First-principles data

We ran DFT-r2SCAN on B at the Σ7 (0001) twist grain boundary in hcp Ru (interstitial, 0.75 solute atoms per nm²) (remark: the solute changed the boundary's structure) and found that its minimum B-Ru internuclear distance is 2.07 Å, its Bader-analysis charge state of the boron solute (negative = electrons gained) is -0.08 e and its Δδ_n (normal expansion, relative to clean GB) is 0.06 Å.